DD-RSH-CAM predicts that an Ag interstitial (Agᵢ) in β-silicon nitride (remark: a lower state may be missing; less sure for a partly filled d or f shell; this method missed its lab check) has a (1+/0) charge transition level above the VBM of 5.33 eV, a (1+/0) charge transition level below the CBM of 1.55 eV, a (0/1−) charge transition level above the VBM of 5.57 eV, a (0/1−) charge transition level below the CBM of 1.31 eV, a (1−/3−) charge transition level above the VBM of 5.92 eV and a (1−/3−) charge transition level below the CBM of 0.96 eV.
ωB97X-D3(BJ) gives the transition state of the gas-phase ligand exchange Ni(CH2CHCH2)Cp + SiH2Cl2 → NiHCp + SiHCl2CH2CHCH2 (singlet-state reaction) a magnitude of the imaginary vibrational frequency of 111 cm^-1, a bond length d_Ni–Si of the additional bond between the two reacting species of 2.31 Å, a Mayer bond index of the additional Ni–Si bond joining the two reactants of 0.48 and a q_Hirshfeld (first reactant fragment) of 0.13 e.
RPBE on rescaled r²SCAN geometries gives an unsupported (100) film with a thickness of 1.37 nm, made of zirconium nitride (ZrN) (space group Fm3̄m, no. 225) (6-atomic-layer-thick film) (remark: not checked against measurements) an E − E_bulk per atom at 0 K of 0.127 eV/atom and an excess energy per unit nominal surface area at 0 K of 1.15 J/m2.
r²SCAN+rVV10 predicts that a vacuum-separated ZrO₂ (001) slab containing 6 cation layers and constructed from the monoclinic structure (space group P21/c) (4 H₂O adsorbed on each surface per 27 Å² cell) (remark: not checked against measurements) has a relative energy (references: bulk monoclinic P21/c and free H₂O, 0 K) of -290.2 meV per cation.
RPBE//r²SCAN+rVV10 gives the etch step (*Si)SiF3 + F2(g) → *SiF + SiF4(g) (F2 breaking the last Si-Si back bond; once the site has reacted with 2 F2) on Si(100)-(2×1):F with one F on each dimer atom (simulation cell with a 1.18 nm² cross-section parallel to the surface) (remark: not checked against measurements) an E_rxn, isolated reactants to isolated products of -7.89 eV.
r²SCAN-D4/SMD//B3LYP-D4 with no outer waters and a literature proton hydration energy predicts that [In(H₂O)₆]³⁺(aq) ⇌ [In(OH)(H₂O)₅]²⁺(aq) + H⁺(aq) (remark: the same calculation in ωB97M-V/SMD missed its lab check; the method's mean absolute error on like measurements is 4.0 log units) has a −log Ka at 25 °C of -1.2.
dielectric-dependent range-separated hybrid r²SCAN predicts that Ge_Ga in free-standing monolayer GaSe has a lowest-energy charge state for a mid-gap Fermi level of 1 e, a largest stable q (signed) of 1 e and a q_min (stable charge states) of -1 e.
HSE gives a Si-on-Hf antisite (Si_Hf) in zircon-type hafnium silicate (charge +1, spin 1/2, about C1 symmetry, nucleus: O with 1 Si at 1.63 Å and 2 Hf at 2.13 to 2.24 Å, 2.65 Å from the atom with the most spin) (remark: a lower, rearranged state exists) a ¹⁷O isotropic hyperfine coupling constant of -4.96 MHz, a uniaxial hyperfine constant b of the oxygen-17 nucleus (A∥ = a + 2b) of -6.83 MHz, a ¹⁷O CQ of -2.60 MHz, an EFG asymmetry parameter η of 0.79, a site spin magnetisation (Voronoi-cell integration) of 0.037 electrons and a site-projected net spin of s character (PAW sphere) of 0.001 electrons.
ωB97X-D3(BJ) gives the gas-phase insertion TiCpCl3 + SiH2 → Ti(SiH2Cl)CpCl2 a length of the first reactant's titanium–chlorine bond undergoing reaction of 2.21 Å, a Mayer bond order of the reacting Ti-Cl bond in the first reactant of 1.14 and a Hirshfeld charge q_Ti in reactant 1 of 0.35 e.
transition-state theory on r²SCAN+rVV10 gives (cyclopentadienyl)tris(dimethylamido)hafnium adsorbed on a full inhibitor layer of benzotriazole (bound by benzotriazole → C6H5N3*; 2.0 per nm²) on clean (110) facet of W (A = 1.48 nm², P = 10 Pa) (remark: not checked against measurements; the adsorbed precursor has a lower state, perhaps behind a barrier; with estimated vibrations) a log10 of the fractional coverage of physisorbed or chemisorbed intact molecules in equilibrium with the gas at 250 °C, not counting reactions of -4.0.
PBEsol ΔSCF on HSE06 geometries predicts that an added C atom (bonded to 1 H at 1.10 Å, 1 O at 1.47 Å and 2 Si at 1.84 to 1.97 Å; 1.0 Å into the amorphous SiO2 from the interface at the Si face (0001) of 4H-SiC) at interstitial C (charge 0; 1.0 Å into the amorphous SiO2 from the interface at the Si face (0001) of 4H-SiC) in a stack of SiO₂ on polar 4H-SiC surfaces (remark: atoms' shifts narrowly missed their lab check; one small model of the interface; a bond of the stack has broken; includes this model's interface dipole) has a ΔBE(C 1s) vs. the interior average of defect-free 4H-SiC of 1.54 eV, a ΔE_init(C 1s) relative to the mean binding energy inside defect-free 4H-SiC of 0.87 eV and a C 1s CLS, final-state part (ref. mean line inside defect-free 4H-SiC) of 0.67 eV.
PBE0-D3(BJ) on r²SCAN+rVV10 geometries gives one Kr atom in amorphous sp²-bonded BN (at one cell's bottleneck, in a ring of 6 B and 6 N atoms, centred 1.77 Å from the nearest atom of the undisturbed glass, closest contact Kr to B 2.45 Å) (remark: not checked against measurements; the glass is a bond-switching model) a bottleneck energy of the easiest permeation path through the glass, relative to the permeant in vacuum of 5.88 eV and a percolation barrier for diffusion through the glass, measured from the deepest site of 6.25 eV.
r²SCAN ΔSCF gives an In atom (neighbours O at 2.10, 2.10, 2.12, 2.21, 2.29 and 2.40 Å; nearest metal Ga at 2.90 Å) in InGaZnO₄ in the amorphous state (sample 5, generated by quenching, no defect introduced) (remark: not checked against measurements; a learned potential made the glass) an EB(In 3d) − ⟨EB(In 3d, defect-free film)⟩ of 0.00 eV.
r²SCAN+rVV10 predicts that the reaction [C4H9O3P]H* + Ru(EtCp)2 → [C4H9O3P]Ru(EtCp)* + EtCpH (Ru(EtCp)2 = bis(ethylcyclopentadienyl)ruthenium) at a full inhibitor layer of butylphosphonic acid (bound by BuPO3H2 → PC4H10O3* + ½ H2; 5.9 per nm²) on bare Mo(110) (1.54 nm² cell) (remark: not checked against measurements; a structure isn't fully relaxed; from a constrained structure, not a true saddle) has a saddle-point energy relative to the isolated reactants of 7.90 eV and a barrier height measured from the adsorbed state of 8.45 eV.
optB88-vdW//r²SCAN+rVV10 gives the reaction C3H9OSi* + H2 → C3H10OSi + H* at a full inhibitor layer of (dimethylamino)trimethylsilane (bound by SiMe3(NMe2) + H* → SiC3H9* + C2H7N; 2.8 per nm²) on Cu2O(100) with 5.6 bridging OH per nm² (a model of copper's native oxide) (1.43 nm² cell) (remark: r2SCAN+rVV10 missed its lab check on layers' densities and losses) a ΔE, separated reactants → separated products of 0.68 eV.
r²SCAN-D4//ωB97X-D3(BJ) predicts that the gas-phase dissociative electron attachment e⁻ + MoCl2(OEt) → MoCl2 + OEt⁻ (remark: not checked against measurements) has a thermodynamic threshold energy at 0 K of 2.29 eV.